Calculated properties

Task: estimate the DFT-HSE06 result for the (11-20) Cs2K2HgSb2 surface in R-3m, rhombohedral (6.1 Å slab).
Answer: surface energy σ 0.17 J m⁻²

Task: estimate the DFT-r2SCAN result for Ta2Pd9Ni in P4/mmm, tetragonal.
Answer: electronic density of states near the Fermi level (within about 0.4 eV) 0.353 states/eV per atom, spin polarization P close to the Fermi level -36.07 % and max. atomic spin moment m_s 1.174 μ_B

Task: estimate the r²SCAN+D3(BJ) result for a neutral vacancy on the Se sublattice (V_Se) in NbSnS2Se2 in P-3m1, trigonal (24-atom cell, μ_i = μ_i(pure element)).
Answer: defect formation enthalpy ΔH_f 2.25 eV

Q: What does DFT (LDA) give for a (100) slab of Sr2NiO3Cl (~8 Å thick)?
A: The magnetic moment per atom is 0.15 μB/atom.